We ran ωB97X-D3(BJ) on the gas-phase silylation TS for ScBr3 + Si2Cl6 → Sc(SiCl3)Br2 + SiBrCl3 (S = 0 pathway) and found that its Sc-Si Mayer bond order (additional bond between the two reactants) is 0.13 and its total Hirshfeld charge on the first reactant's atoms is -0.15 e.